Simulation summary

| Compound | Symmetry | Theory | E_form [eV per atom] |
|---|---|---|---|
| W2Cr3Ge | R-3m | r2SCAN | 0.15 |
| NaLuBeSe3 | Cmcm | r2SCAN | -1.52 |